* ordered Ga0.8Al0.2P(100) surface (Imm2), film thickness 5.8 Å: GGA-PBE electron affinity 4.95 eV
* La2Ni3PdZn3Ge3 (P3m1): GGA-PBE volume 17.6 Å³ per atom
* YScN2 (P4/mmm): PET-MAD-S 1.6 (machine-learned potential) volume 13.1 Å³ per atom
* Cu4IBr3 (P-43m): PET-MAD-S 1.6 (machine-learned potential) shear modulus (Hill average) 11.87 GPa, Young's modulus (Hill average) 33.03 GPa, highest zone-centre vibration of the computed cell 164.8 cm⁻¹, energy of mixing from CuI and CuBr in the F-43m structure 4.135 meV/atom, Poisson's ratio (Hill average) 0.391, longitudinal speed of sound in a polycrystal 3.494 km/s